{"compound": "MnSr2TeO6", "space_group": "Fm-3m, No. 225", "method": "PBE with spin-orbit coupling in second variation", "orbital moment of the most magnetic atom in PBE [μB]": 0.001}
{"compound": "PtCo2Mn5As2", "space_group": "P42/mmc, No. 131", "method": "PBE with spin-orbit coupling in second variation", "orbital moment of the most magnetic atom in PBE [μB]": 0.016}